DFT results

aqueous half-reaction [Sn(OH)3(H2O)3]⁺ + 2 H⁺ + 2 e⁻ ⇌ [Sn(OH)(H2O)3]⁺ + 2 H2O / ωB97M-V/SMD//B3LYP-D4 with 12 explicit outer waters (remark: the method's mean absolute error on like measurements is 0.19 V; a structure keeps a stray imaginary mode) / standard reduction potential vs SHE: 0.11 V
aqueous half-reaction [RuF2(OH)3(H2O)]⁻ + H⁺ + e⁻ ⇌ [RuF2(OH)2(H2O)2]⁻ / ωB97M-V/SMD//B3LYP-D4 with 12 explicit outer waters (remark: the method's mean absolute error on like measurements is 0.19 V) / standard reduction potential vs SHE: 0.94 V
aqueous half-reaction [Co(C6H5O7)(H2O)3] + e⁻ ⇌ [Co(C6H5O7)(H2O)3]⁻, ligand, in any protonation state: citrate / ωB97M-V/SMD//B3LYP-D4 with 12 explicit outer waters (remark: the method's mean absolute error on like measurements is 0.19 V) / standard reduction potential vs SHE: 1.20 V
aqueous half-reaction [Ti(OH)(H2O)5]³⁺ + e⁻ ⇌ [Ti(OH)(H2O)5]²⁺ / PBE0-D3(BJ)/SMD//B3LYP-D4 with no outer waters and a literature proton hydration energy (remark: the same calculation in ωB97M-V/SMD missed its lab check; the method's mean absolute error on like measurements is 0.38 V) / standard reduction potential vs SHE: 1.18 V